{"compound": "Rb2PdH2", "space_group": "I4/mmm", "system": "(001) surface, 12.7 Å thin film", "method": "DFT-HSE06", "surface energy [J/m²]": 0.09}